Simulation summary

zinc-blende ZnS(110) at 1 ML H2S (one per top Zn), a third of it split into SH and H, surface S atom (bonded to H and Zn; accepting an H bond from N, donating an H bond to S; level with the adsorbate-free surface's top heavy atom) beside reacted SiMe3(NMe2) (turned into C5H16NSi (with H from the slab, with no bond to the surface)), coverage 0.82 per nm²
functional: r²SCAN+rVV10
remark: the surface is metastable, as it has a lower form; other products may be lower
bond length d(S-H): 1.35 Å
bond length d(S-Zn): 2.29 Å
H···A contact length of the donated hydrogen bond (A = S): 2.49 Å
hydrogen-bond distance to the H of the donor N–H group: 2.01 Å